Computed values

Q: What does PET-OMat-S (machine-learned potential) give for Be3Hg2ZnS6 [P3m1] (-3.6% biaxial strain in the (0001) plane, other dimensions held)?
A: The energy relative to the unstrained cell is 23.17 meV/atom and the mean in-plane stress, positive in tension is -5.734 GPa.